DFT results

MoVSeTe3 (C2/m, monoclinic)
functional: rVV10
ΔHf: -0.27 eV/atom

V5W11 (P4/mmm), neutral W vacancy (site 4 of 4), 32-atom cell
functional: SOGGA
electronic DOS in a window of about ±0.4 eV centered on the Fermi energy: 0.683 states/eV per atom

Mn3Co4Ga (I4/mmm, tetragonal), (100) facet, 9.9 Å thick
functional: hybrid DFT (HSE06)
electron work function: 4.40 eV

Ca2PdZn7 (P-4m2, tetragonal), neutral palladium on the zinc site (site 1 of 5), 30-atom supercell, referenced to the pure elements
functional: r2SCAN+SOC
remark: doubtful: it includes the strain energy of another functional's geometry
E_f: -0.73 eV

Fe3Ir (R-3m, rhombohedral), (0001) facet, 4.3 Å thick
functional: DFT (r2SCAN)
electron work function: 4.10 eV

ScCuSe2 (P3m1)
functional: HISS
calculated direct gap Eg,dir: 2.806 eV

2H-SiC (P63mc), S substituting for C, 1 in 18
functional: hybrid DFT (HSE06)
calculated largest gap near EF: 2.689 eV
calculated E_gap (HOMO-LUMO): 0.000 eV
experimental value: undoped SiC (2H, P63mc): band gap 3.2 eV

In2GaSe2S (P3m1, trigonal), bromine substitutional on selenium (site 2 of 4), 1 out of 16
functional: DFT (LDA)
remark: doubtful: it includes the strain energy of another functional's geometry
energy of substitution: 0.36 eV

CsBr (cesium bromide), (10-10)-oriented film, roughly 13 Å in thickness, outermost Cs sites occupied by K
functional: HSEsol
calculated bandgap energy: 5.04 eV

CuIn2AsSe2 (I-4m2, tetragonal), (100) facet, 8.4 Å thick
functional: DFT (r2SCAN)
ionisation energy: 4.76 eV

TaW2CrN4 (P1, triclinic)
functional: mBEEF
electronic DOS in a window of about ±0.4 eV centered on the Fermi energy: 0.331 states/eV per atom
max. atomic spin moment ms: 2.594 Bohr magnetons

BaIrGe3 (I4mm, tetragonal), antimony substitutional on germanium (4-fold site), 1 out of 15
functional: DFT-PBEsol
energy of substitution: 0.01 eV

Mg3AgCu2 (P4/mmm, tetragonal), (110) facet, 6.6 Å thick
functional: DFT (LDA)
electron work function: 4.19 eV

Cs8AgAu3Bi4 (C2/m)
functional: DFT (r2SCAN)
mean atomic volume: 44.5 Å³ per atom

Sr2Pd4PSb3 (P-4m2), As substituting for P, 1 in 4
functional: r2SCAN+rVV10+SOC
remark: doubtful: it includes the strain energy of another functional's geometry
energy of substitution: -0.30 eV

SrAg2Al2 (P4/nmm, tetragonal), (110) facet, 8.8 Å thick
functional: SG4
electronic DOS in a window of about ±0.2 eV centered on the Fermi energy: 0.542 states/eV per atom

BiF3 (bismuth trifluoride) (P-3c1, trigonal), (0001) facet, 10.7 Å thick
functional: hybrid DFT (HSE06)
CBM depth below vacuum: 3.02 eV

InAl2As2Sb (P3m1, trigonal), neutral antimony vacancy (next to 1 Al and 3 In), 48-atom host supercell
functional: HSEsol
calculated E_gap (HOMO-LUMO): 0.000 eV

V3Ru (Fm-3m)
functional: hybrid DFT (HSE06)
electronic DOS in a window of about ±0.2 eV centered on the Fermi energy: 0.480 states/eV per atom
⟨vF⟩: 6.001 10⁵ m/s

CrIr3 (Pm-3m, cubic), titanium substitutional on chromium, 1 out of 8
functional: PBEsol+DMFT
maximum long-time d-shell magnetic moment in the paramagnetic phase: 1.053 Bohr magnetons
largest unscreened (instantaneous) d-shell local moment: 2.259 Bohr magnetons

AgHg2AlTe4 (I-42m), Ga substituting for Hg, 1 in 8
functional: r2SCAN+D4
remark: doubtful
total spin magnetic moment of the cell: 0.250 Bohr magnetons
max. atomic spin moment ms: 0.048 Bohr magnetons

Fr2AgInCl6 (Fm-3m, cubic)
functional: DFT-PBEsol
calculated largest gap near EF: 0.801 eV
calculated E_gap (HOMO-LUMO): 0.801 eV

IrRhZnSi (F-43m, cubic), (110) facet, 6.3 Å thick
functional: DFT-PBEsol
γ_surf: 1.57 J/m2

Pd8Ag (I4/mmm, tetragonal)
functional: PBEsol+DMFT
maximum long-time d-shell magnetic moment in the paramagnetic phase: 0.121 Bohr magnetons
largest unscreened (instantaneous) d-shell local moment: 0.719 Bohr magnetons
m*/m_band: 1.256

ScHfAg, (001) film, about 12 Å thick ({001} on the underlying tetragonal axes)
functional: hybrid DFT (HSE06)
calculated bandgap energy: 0.00 eV

H2Cd2O3 (P-3m1, trigonal), 2D sheet, number of layers: 2
functional: r2SCAN+D3(BJ)
cleavage energy: 0.51 J/m2

Y5RuIr4 (P4/mmm, tetragonal), (110) facet, 7.2 Å thick
functional: r2SCAN+SOC
remark: doubtful: it includes the strain energy of another functional's geometry
γ_surf: 1.63 J/m2

CsKAg2F6 (I422, tetragonal)
functional: SevenNet-l3i5 (machine-learned potential)
remark: doubtful
bulk modulus B0: 52 GPa

SrIr2B2 (Fddd, orthorhombic), gallium substitutional on boron, 1 out of 12
functional: optB88-vdW
remark: doubtful: it includes the strain energy of another functional's geometry
energy of substitution: 1.01 eV

XA-type Mn2FeAl
functional: HISS
electronic DOS in a window of about ±0.2 eV centered on the Fermi energy: 0.511 states/eV per atom
spin polarization ratio near the Fermi energy: -56.28 %
max. atomic spin moment ms: 3.795 Bohr magnetons

WFe2Ni (I-4m2, tetragonal), (100) facet, 5.4 Å thick
functional: SOGGA
magnetic moment per atom: 0.99 μB per atom

MgGaAlSeS2Te (P1, triclinic)
functional: DFT (r2SCAN)
bulk modulus B0: 40 GPa